Calculated properties

Within r²SCAN, GdCu9In2 (space group P4/mbm) is found to have a shear modulus of 42 GPa and a Young's modulus of 113 GPa. ZnBe3Te4 (space group P-43m) was studied in r²SCAN+rVV10, where its density equals 5.24 g/cm³, its energy above competing phases equals 16 meV/atom and its cohesive energy equals 3.37 eV/atom. Within r²SCAN, SrPdZn (space group Pnma) is found to have a volume of 22.2 Å³/atom. Within r²SCAN+rVV10, SmOI (space group P4/nmm) is found to have a barrier to sliding of 5.06 meV/Å² and a barrier to sliding, at the harder gap if there are two of 5.06 meV/Å². VBe8Sn3Si4P16 (space group I-4) was studied in r²SCAN, where its calculated band gap equals 0.24 eV. ZnHfN2 (space group Pna21) was studied in r²SCAN, where its density equals 8.44 g/cm³, its energy above competing phases equals 56 meV/atom and its cohesive energy equals 5.47 eV/atom. The (100) surface of CuAu-ordered Ga2AsP (space group P-4m2) was studied in r²SCAN+rVV10, where its surface energy equals 0.95 J/m2. Within HSE, Cs3HTe2 (space group P21/c) is found to have a calculated least direct gap of 2.74 eV and a calculated band gap with spin-orbit coupling of 2.49 eV. Ag2CdSiSe3S (space group Pc) was studied in r²SCAN+rVV10, where its net moment equals 0.00 μB/atom. ZnInPSe (space group R3m) was studied in r²SCAN+rVV10, where its net moment equals 0.00 μB/atom. Co2TaGa (space group Fm-3m) (double counting: fixed, kelvin: 600) was studied in r²SCAN+DMFT at 600 K with a fixed double counting, where its magnetic ions' share of the states at the poorer edge of the gap by DMFT, taken as 0 if there is no gap or a wide band sets it equals 0.00 %. Within r²SCAN, MgPd5S (space group P4/mmm) is found to have a bulk modulus of 149 GPa. PtTe (space group R-3m) was studied in r²SCAN+rVV10, where its exfoliation energy without the dispersion term equals 18.6 meV/Å². Within r²SCAN, pyrochlore gadolinium titanate is found to have a volume of 12.0 Å³/atom. Within r²SCAN, a (211)-oriented surface of ScAgSn2 (space group P4/mmm) is found to have a work function of 3.99 eV. Within r²SCANh, MgHgCd2Te4 (space group I-42m) is found to have a net moment of 0.00 μB/atom. Within r²SCAN with the RPA's correction, a neutral Pt monovacancy (V_Pt) in L11 PtCu (space group R-3m) is found to have an energy of a vacancy of Pt with the RPA's correction of 1.94 eV. Al5Sb3Te3 (space group Cm) was studied in HSE, where its calculated band gap equals 1.24 eV. Within r²SCAN, Cu2ZrTe3 (space group C2/m) is found to have a volume of 25.4 Å³/atom. Interstitial C in Pr3Th5As8 (space group R-3m) was studied in r²SCAN+rVV10 (remark: 4f moments left out), where its volume that one added C atom takes up equals 10.6 Å³ and its change of the cell's net moment with one C atom added equals 0.00 μB. Within r²SCAN, a (001)-oriented surface of Ni3RuGe2 (space group Pmc21) (treated as non-magnetic) is found to have a surface energy of 1.88 J/m2. PtSnBi (space group P2/m) was studied in r²SCAN, where its volume equals 25.2 Å³/atom. Within r²SCAN, against HSE06's band edges, a Ru substitutional on Si (Ru_Si) in ordered MgGe0.5Si0.5N2 (space group Pmn21) is found to have a defect's donor level, below the conduction-band bottom of 1.82 eV, a defect's acceptor level, above the valence-band top of 3.44 eV and a defect's deepest level, from the nearer band edge of 1.82 eV. A (111)-oriented surface of ZrNi4In (space group F-43m) (treated as non-magnetic) was studied in GGA-PBEsol, where its surface energy equals 1.93 J/m2.